{"compound": "MoPt₃Pd₃", "system": "thin (0001)-oriented layer, thickness: approx. 9 Å, indexing: ordered cell, substitution: Au for outermost Pd", "method": "DFT-HSE06", "density of states within about 0.2 eV of the Fermi level [states/eV per atom]": 0.544}
{"compound": "Sc₄PdNi₂Cu", "space_group": "No. 166", "system": "neutral Cu-on-Sc antisite (next to 3 Cu, 4 Ni and 1 Pd), simulation box of 32 atoms", "method": "DFT-HSE06", "density of states within about 0.4 eV of the Fermi level [states/eV per atom]": 0.492}